PBEsol on HSE06 geometries gives interstitial H (charge -1; 8.8 Å into the Si from the interface; nearest its centre are H at 0.0 Å, Si at 1.7 Å and Si at 2.4 Å) in a stack of SiO2 on Si(001) under 1.5% biaxial tension (remark: atoms' shifts narrowly missed their lab check; one small model of the interface) a defect-induced Si 2p BE shift without final-state effects (mean of 2 atoms 3.0 Å from the defect center) of -0.27 eV, a defect-induced initial-state Si 2p core-level shift for one atom 4.2 Å from the defect center of -0.48 eV, a defect-induced Si 2p BE shift without final-state effects (mean of 2 atoms 4.3 Å from the defect center) of -0.27 eV and a defect-induced Si 2p BE shift without final-state effects (mean of 3 atoms 4.4 Å from the defect center) of -0.25 eV.